First-principles data

formula; symmetry; system; method; remark; result
copper (Cu); Fm3̄m, no. 225; Zn solute–vacancy exchange jump into a neighboring Cu site, migration path of 2.53 Å, initial-to-final site vector (0, 0.5, 0.5) in crystal coordinates; r²SCAN; not checked against measurements; energy barrier Eb 0.58 eV
surface reaction SiCl₃I* → SiCl₃* + I* on the Ni-terminated δ-Ni₂Si(100) surface (axes b < a < c); -; -; rev-vdW-DF2; this method missed its lab check; "forward activation barrier from the adsorbed reactant 0.40 eV; transition-state energy relative to the gas-phase reactant -0.91 eV"
antiparallel bilayer of GaSe in AbbA CbbC stacking; -; stacking order: bottom → top, anions: uppercase; rev-vdW-DF2; "not checked against measurements; sensitive to the choice of valence shells"; "energy relative to AbbA BaaB stacking -3.07 meV per unit cell; vertical distance between the nearest atomic planes of adjacent layers 3.183 angstrom"
InGaZnO₄ (amorphous, quench rate = 270 K/ps); -; "O atom (bonded to 1 In, 1 Ga and 1 Zn; 3.04 Å from the defect) at an O vacancy (charge 0; the missing O was bonded to 2 In and 1 Ga; nearest metals In at 1.7 Å, In at 1.8 Å, Ga at 2.4 Å, Ga at 3.5 Å and In at 3.7 Å)"; HSE06 on r²SCAN geometries; "such values missed their lab check; a learned potential made the glass; includes a lasting rearrangement of the glass"; NQCC C_Q for ¹⁷O 4.66 MHz
pseudomorphic Al₀.₂₅Ga₀.₇₅N/GaN(0001); -; "Al atom (bonded to 4 N at 1.85 to 2.13 Å; 2.0 Å from the defect's centre; 0.7 Å into the Al0.25Ga0.75N from the interface at the Ga face (0001) of GaN) at interstitial H (charge +1; 2.7 Å into the Al0.25Ga0.75N from the interface at the Ga face (0001) of GaN) in a stack"; HSE06; "one small model of the interface; the alloy is an ordered stand-in"; IAO atomic charge of aluminum in the electronic ground state 1.08 e
amorphous In-Zn oxide (In:Zn = 1:1); -; O atom (bonded to 2 In and 2 Zn at 1.90 to 2.29 Å), defect-free, quenched sample 2; LAK on r²SCAN geometries; "such values missed their lab check; a learned potential made the glass"; NQCC C_Q for ¹⁷O 2.60 MHz
single Cu atom on free-standing pristine h-BN monolayer; -; at the saddle point for penetration through the sheet; r²SCAN+rVV10; -; "distance from the sheet's mid-plane 1.01 angstrom; Bader charge of Cu 0.59 e; local magnetic moment on the Cu atom from Hirshfeld partitioning 0.09 μB; total spin moment of the cell 1 μB; minimum Cu–N separation 1.90 angstrom; minimum Cu–B separation 1.90 angstrom"
a-InGaZnO (In:Ga:Zn = 3:1:1); -; O atom (bonded to 2 In, 1 Ga and 1 Zn at 1.88 to 2.28 Å) (the lower in coupling of 2 such), defect-free, melt-quenched sample 2; HSE06 on r²SCAN geometries; "such values missed their lab check; a learned potential made the glass"; NQCC C_Q for ¹⁷O -3.03 MHz
SiCl₂F₂ on MnP-type RhSi(011), Si-terminated, in the b < a < c axis setting; -; -; detailed balance with unit sticking on r²SCAN+rVV10//rev-vdW-DF2; the same calculation in rev-vdW-DF2 missed its lab check on binding energies; "common logarithm of the desorption rate coefficient k_des in s⁻¹ at 200 °C 11.9; common logarithm of the desorption rate coefficient k_des in s⁻¹ at 300 °C 12.5; common logarithm of the desorption rate coefficient k_des in s⁻¹ at 400 °C 12.9"
CF2 adsorbed on hydroxylated monoclinic ZrO2(-111), with 4.5 bridging OH per nm²; -; coverage 0.75 per nm², intact; r²SCAN+rVV10; at best metastable, as a reacted form is lower in r2SCAN+rVV10; "length of the shortest adsorbate-to-surface C-Zr bond 2.38 angstrom; length of the shortest adsorbate-to-surface F-Zr bond 2.36 angstrom; length of the shortest adsorbate-to-surface C-O bond 1.36 angstrom; shortest hydrogen bond donated by surface O-H groups, H···F distance 2.04 angstrom; maximum change in C–F bond length upon adsorption 0.206 angstrom"
the gas-phase silylation MoH2Cp2 + Si2H6 → MoH(SiH3)Cp2 + SiH4; -; -; ωB97X-D3(BJ); -; "d(Mo–Si) of the new bond in the first product 2.49 angstrom; MBO(Mo–Si) for the new bond in the first product 0.89; charge on Mo in the first product from Hirshfeld population analysis 0.32 e; Si-H bond length in the second product (bond formed by the reaction) 1.48 angstrom; Mayer bond order (MBO) of the newly formed Si–H bond in the second product 0.96; Hirshfeld charge at the Si center of the second product 0.29 e"
hydroxylated rutile SnO2(110), with 4.7 terminal OH and 4.7 bridging OH per nm², after adsorbing 6.2 HCl per nm²; -; surface area of 1.29 nm² per cell; r²SCAN+rVV10; sensitive to the slab's thickness; "pre-modification mean Bader charge of surface Sn that becomes bonded to 1 added Cl 2.60 e; mean net atomic charge (Bader) after modification, surface Sn with 1 added Cl neighbours 2.54 e; avg. Sn-O back bond length, surface before modification, intact bonds, surface Sn with 1 added Cl 2.078 angstrom; ⟨d(Sn–O)⟩ of the intact back bonds after modification for surface Sn bonded to 1 of the added Cl atoms 2.074 angstrom"